Simulation summary

Q: What does r²SCAN+rVV10 give for C₈H₈BiCl₃N₄ [P1̄]?
A: The compression modulus is 15 GPa.

Task: estimate the DFT-HSE06 result for LiPbNpBr₆ [P3̄1c].
Answer: calculated band gap E_g 3.4 eV

Q: What does r²SCAN+U give for TaMoO4 [I41md]?
A: The number of electrons in occupied 5d states per Ta atom is 2.4, the occupied Ta 5d band center relative to the valence band maximum is -5.83 eV, the number of electrons in occupied 4d states per Mo atom is 4.0, the occupied Mo 4d band center relative to the valence band maximum is -3.38 eV, the number of electrons in occupied 2p states per O atom is 4.9 and the occupied O 2p band center relative to the valence band maximum is -5.08 eV.

Q: What does r²SCAN+rVV10 give for Pd₂VTe₆ [Pnnm]?
A: The calculated band gap in the presence of spin-orbit coupling is 0.00 eV.